Calculated properties

Within DFT-PBE, Ca₂TiSiO₆ (P4/mmm, No. 123) (-1.5% uniaxial strain along [001]) is found to have a strain energy Es of 2.173 meV atom⁻¹ and a uniaxial stress (tension positive) of -4.243 GPa.
Within rigid-ion Morse (force field), Sr₃Zr₂TiO₉ (Cmmm, No. 65) (+1.5% shear strain between [010] and [100]) is found to have a strain energy Es of 0.997 meV atom⁻¹ and a shear stress of 1.566 GPa.
Within vdW-DF, cubic strontium titanate (Pm3̄m, No. 221) (+2% uniaxial strain along [001]) is found to have a strain energy Es of 3.260 meV atom⁻¹ and a uniaxial stress (tension positive) of 4.384 GPa.
W₂MoO₉ (P3̄m1, No. 164) (+1.2% biaxial strain in the (0001) plane) was studied in DFT-PBE, where its strain energy Es equals 3.249 meV atom⁻¹ and its mean in-plane stress σ∥ (positive = tensile) equals 3.389 GPa.
Within DFT (r2SCAN), TiWRu2 (P4/mmm) (-3% biaxial strain in the (001) plane) (remark: doubtful) is found to have a strain energy Es of 33.62 meV atom⁻¹.
HgZnS₂ (P3m1, No. 156) (-2.4% biaxial strain in the (0001) plane) was studied in Stillinger-Weber (force field), where its strain energy Es equals 10.45 meV atom⁻¹ and its mean in-plane stress σ∥ (positive = tensile) equals -2.978 GPa.
Within rigid-ion Morse (force field), ZrTi3O8 (C222) (+1.6% biaxial strain in the (010) plane) is found to have a strain energy Es of 6.181 meV atom⁻¹ and a mean in-plane stress σ∥ (positive = tensile) of 5.028 GPa.
In₂Ga₆Se₅S₃ (P3m1, No. 156) (-0.75% biaxial strain in the (0001) plane) was studied in PBE+D3(BJ), where its strain energy Es equals 1.141 meV atom⁻¹ and its mean in-plane stress σ∥ (positive = tensile) equals -0.834 GPa.
SrCaZrTiO₆ (P4/n, No. 85) (+2.4% uniaxial strain along [110]) was studied in PET-OMat-S (machine-learned potential), where its strain energy Es equals 5.110 meV atom⁻¹ and its uniaxial stress (tension positive) equals 5.209 GPa.
Within MACE-MPA-0 (machine-learned potential), CaNi₂O₄ (I4₁/a, No. 88) (+3.6% biaxial strain in the (001) plane) is found to have a strain energy Es of 9.797 meV atom⁻¹ and a mean in-plane stress σ∥ (positive = tensile) of 3.603 GPa.
MgZnO₂ (R3̄m, No. 166) (-1% uniaxial strain along [11-20]) was studied in rigid-ion Morse (force field), where its strain energy Es equals 0.806 meV atom⁻¹ and its uniaxial stress (tension positive) equals -2.799 GPa.
Within GFN1-xTB (tight binding), In2GaP3 (P3m1) (+1.2% shear strain between [1-100] and [11-20]) is found to have a strain energy Es of 0.344 meV atom⁻¹ and a shear stress of 0.376 GPa.
Within DFT-PBE, tetragonal K2SnBr6 (P4/mnc) (+2.4% biaxial strain in the (001) plane, other dimensions held) is found to have a strain energy Es of 1.777 meV atom⁻¹ and a mean in-plane stress σ∥ (positive = tensile) of 0.349 GPa.
Within DFT-PBEsol, 3C-silicon carbide (-0.5% biaxial strain in the (001) plane) is found to have a strain energy Es of 0.718 meV atom⁻¹ and a mean in-plane stress σ∥ (positive = tensile) of -2.186 GPa.
Within MACE-MPA-0 (machine-learned potential), Sn₃Si₂Ge₅ (R3m, No. 160) (+1.6% uniaxial strain along [0001], other dimensions held) is found to have a strain energy Es of 2.037 meV atom⁻¹ and a uniaxial stress (tension positive) of 1.536 GPa.
Within CHGNet 0.3.0 (machine-learned potential), monoclinic Gd2O3 (C2/m) (-1.2% biaxial strain in the (001) plane) is found to have a strain energy Es of 3.003 meV atom⁻¹ and a mean in-plane stress σ∥ (positive = tensile) of -2.718 GPa.
Within PET-OMAD-S (machine-learned potential), Ba₂TiSnO₆ (P4/mmm, No. 123) (+3% biaxial strain in the (110) plane) is found to have a strain energy Es of 21.29 meV atom⁻¹ and a mean in-plane stress σ∥ (positive = tensile) of 8.056 GPa.
ScCu₂InO₄ (C2/m, No. 12) (+3% uniaxial strain along [001]) was studied in DFT-PBEsol, where its strain energy Es equals 4.655 meV atom⁻¹ and its uniaxial stress (tension positive) equals 3.954 GPa.
Within MACE-MPA-0+D3(BJ) (machine-learned potential), rhombohedral tungsten disulfide (+1.6% uniaxial strain along [11-20]) is found to have a strain energy Es of 3.446 meV atom⁻¹ and a uniaxial stress (tension positive) of 3.831 GPa.
Al₄PSbAs₂ (I4̄, No. 82) (+2.4% biaxial strain in the (110) plane, other dimensions held) was studied in MACE-MPA-0 (machine-learned potential), where its strain energy Es equals 14.46 meV atom⁻¹ and its mean in-plane stress σ∥ (positive = tensile) equals 3.782 GPa.
Within PET-OMat-S (machine-learned potential), Fe4CoPt2Ni (Amm2) (+1.8% shear strain between [001] and [010]) is found to have a strain energy Es of 1.553 meV atom⁻¹ and a shear stress of 2.314 GPa.
Within MACE-MPA-0+D3(BJ) (machine-learned potential), hexagonal WSi2 (P6222) (-4.5% biaxial strain in the (0001) plane) is found to have a strain energy Es of 112.2 meV atom⁻¹ and a mean in-plane stress σ∥ (positive = tensile) of -31.53 GPa.
Hf₂TiN₃ (P3̄m1, No. 164) (+3% biaxial strain in the (0001) plane) was studied in PET-OMAD-S (machine-learned potential), where its strain energy Es equals 21.98 meV atom⁻¹ and its mean in-plane stress σ∥ (positive = tensile) equals 10.80 GPa.
WMoS₂Se₂ (P6̄m2, No. 187) (+3% biaxial strain in the (0001) plane) was studied in PBE+D3(BJ), where its strain energy Es equals 24.79 meV atom⁻¹ and its mean in-plane stress σ∥ (positive = tensile) equals 6.943 GPa.